Calculated properties

LAK on r²SCAN geometries predicts that a Zn atom (bonded to 4 O; 3.60 Å from the defect) at an O vacancy holding two H (charge 0; as two H on metals; the missing O was bonded to 1 In, 1 Ga and 1 Zn; nearest metals Ga at 1.7 Å, Zn at 1.8 Å, In at 2.7 Å, Zn at 2.8 Å and In at 3.5 Å) in low-density amorphous InGaZnO4 (5.24 g/cm³) (remark: such values missed their lab check; a learned potential made the glass) has an electric quadrupole interaction constant C_Q(⁶⁷Zn) of 40.8 MHz.